DFT results

- Ca2Zn3InGa4 [P-4m2]: r2SCAN density of states within about 0.4 eV of the Fermi level 0.288 states/eV per atom
- Ba5Ca, (10-10) slab, film thickness ca. 13 Å, Miller–Bravais indices {11-20} in the underlying hexagonal lattice: PBEsol (remark: doubtful: the cells may differ in a second way, such as a distortion that only some of them made, so their differences needn't come from the stated change) work function 2.36 eV